{"compound": "orthorhombic LaYSc2O6 (110) surface", "space_group": "Pmn2_1, orthorhombic", "system": "9.3 Å slab", "method": "DFT-PBEsol", "electron affinity (EA) [eV]": 1.5}
{"compound": "trigonal SbTeCl", "space_group": "P3m1, trigonal", "system": "sheet, 2-layer slab", "method": "r2SCAN+D3(BJ)", "remark": "doubtful", "electron affinity (EA) [eV]": 6.2}